Calculated properties

Task: estimate the r2SCAN on r2SCAN+rVV10 geometries result for a surface Ti atom (bonded to H and 8 Si, and to C and In of the adsorbate; level with the adsorbate-free surface's top heavy atom) beside reacted InMe3 (split into C2H6In (on Si and Ti) and CH3 (on Si)) on bare C54-phase TiSi2(001) (0.64 nm⁻² coverage) (remark: the thin slab distorts; the surface is metastable, as it has a lower form; other products may be lower).
Answer: Bader charge of Ti (ground state) 1.30 e and Bader charge of Ti (with the core hole, counting its charge) 0.90 e

Task: estimate the r2SCAN on r2SCAN+rVV10 geometries result for a surface Ti atom (bonded to 5 N, and to F of the adsorbate; 0.1 Å above the adsorbate-free surface's top heavy atom) beside adsorbed atomic F on bare TiN(100) surface (0.86 nm⁻² coverage).
Answer: Bader charge of Ti (ground state) 2.04 e and Bader charge of Ti (with the core hole, counting its charge) 1.68 e

Task: estimate the DFT (r2SCAN) result for a Ti atom (bonded to 1 O at 1.89 Å and 6 N at 2.07 to 2.33 Å; bonded to the added O; 2.1 Å into the electrode from the electrode's outer plane) at interstitial O (3.2 Å into the electrode from the electrode's outer plane) in a stack of amorphous HfO2 film with TiN(001) top and bottom electrodes (remark: one small model of the interface; the stack has a lower, rebuilt form).
Answer: Bader charge of Ti (ground state) 1.89 e